First-principles data

Calculations on PH3 adsorbed on GaN(0001), with NH2 on three in four of the top Ga atoms and NH3 on the rest (coverage 0.95 per nm², intact) with r2SCAN+rVV10 (remark: the slab has an unscreened polarization field) yield a shortest nonbonded distance from adsorbate P to surface N of 3.29 Å and a largest change in P-H bond length on adsorption of 0.003 Å.